Q: What does PBEsol on HSE06 geometries give for Os on Ge's site in rutile GeO2 [P42/mnm] (charge 0, spin 1, about D2h symmetry, nucleus: Os with 6 O at 1.95 to 1.97 Å, part of the defect and with the most spin) (remark: transition-metal guests' couplings missed their lab check; the orbital term is left out, and may be large; the isotropic part lacks core polarization)?
A: The ¹⁸⁹Os anisotropic hyperfine parameter b (A∥ = a + 2b) is 41.4 MHz.

Task: estimate the r2SCAN on HSE06 geometries result for an Os-for-Ti substitution (OsTi) in rutile TiO2 (charge +3, spin 1/2, about D2h symmetry, nucleus: Os with 6 O at 1.84 to 1.88 Å, part of the defect and with the most spin) (remark: transition-metal guests' couplings missed their lab check; the orbital term is left out, and may be large; the isotropic part lacks core polarization; in a test radical the isotropic part was over 25% off the all-electron value).
Answer: ¹⁸⁹Os anisotropic hyperfine parameter b (A∥ = a + 2b) -70.5 MHz